Calculated properties

Ca3Ga4Si2 (C2/m) | DFT (PBEsol) | near-Fermi-level density of states (DOS, window half-width ≈ 0.2 eV) 0.300 states/eV per atom
trigonal Au$_{4}$CuIn$_{5}$ (P3m1) | OFR2 | near-Fermi-level density of states (DOS, window half-width ≈ 0.2 eV) 0.328 states/eV per atom
cubic perovskite SrNbO$_{3}$, pressurized to 15 GPa | LAK | near-Fermi-level density of states (DOS, window half-width ≈ 0.2 eV) 0.223 states/eV per atom
orthorhombic W (Cccm) | DFT (LDA) | near-Fermi-level density of states (DOS, window half-width ≈ 0.2 eV) 0.966 states/eV per atom
Zr5WZn2 (I4/mmm) | r²SCAN+SOC | near-Fermi-level density of states (DOS, window half-width ≈ 0.2 eV) 1.051 states/eV per atom
TiNbNiSi3 (Amm2) | SCAN | near-Fermi-level density of states (DOS, window half-width ≈ 0.2 eV) 0.564 states/eV per atom
tetragonal In$_{3}$P$_{2}$Sb (I4/mmm), pressurized to 1 GPa | r²SCAN+SOC | near-Fermi-level density of states (DOS, window half-width ≈ 0.2 eV) 0.481 states/eV per atom
tetragonal NbCo$_{8}$ (I4/mmm), cell parameters taken from NbRu$_{8}$ | BEEF-vdW | near-Fermi-level density of states (DOS, window half-width ≈ 0.2 eV) 1.388 states/eV per atom | DOS spin polarization near E$_{F}$ -72.68 % | largest atomic spin magnetic moment 1.615 μB
Ru7Pb3 (C2/m) | rMS-RPBEl | near-Fermi-level density of states (DOS, window half-width ≈ 0.2 eV) 1.171 states/eV per atom
tetragonal Ta$_{7}$Ni (I4/mmm) | vdW-DF2 | near-Fermi-level density of states (DOS, window half-width ≈ 0.2 eV) 0.837 states/eV per atom
orthorhombic Ni$_{2}$CoAl$_{3}$ (Cmmm), cell parameters taken from Ru$_{2}$CoAl$_{3}$ | BEEF-vdW | near-Fermi-level density of states (DOS, window half-width ≈ 0.2 eV) 0.561 states/eV per atom | DOS spin polarization near E$_{F}$ -13.10 % | largest atomic spin magnetic moment 0.621 μB
TaPtS4 (P2/m), at 0.5 GPa | r²SCAN+D3(BJ) | near-Fermi-level density of states (DOS, window half-width ≈ 0.2 eV) 0.530 states/eV per atom
trigonal Cr$_{2}$TaWN$_{4}$ (P3m1) | v2-sregTM (remark: doubtful: the average over energy may be far from the value at the Fermi level itself, and can even change the other way) | near-Fermi-level density of states (DOS, window half-width ≈ 0.2 eV) 0.413 states/eV per atom
cubic Hf$_{3}$Sn (Pm$\bar{3}$m) | DFT (PBEsol) | near-Fermi-level density of states (DOS, window half-width ≈ 0.2 eV) 0.950 states/eV per atom | mean carrier speed at the Fermi energy 3.099 10⁵ m/s
tetragonal LaPtIn$_{4}$Ga$_{2}$ (P4/mmm), +3% equibiaxial strain in (001) | DFT (LDA) | near-Fermi-level density of states (DOS, window half-width ≈ 0.2 eV) 0.370 states/eV per atom
tetragonal Fe$_{2}$NiPd (P4/nmm) | hybrid DFT (HSE06) | near-Fermi-level density of states (DOS, window half-width ≈ 0.2 eV) 0.396 states/eV per atom | DOS spin polarization near E$_{F}$ -45.04 % | largest atomic spin magnetic moment 3.341 μB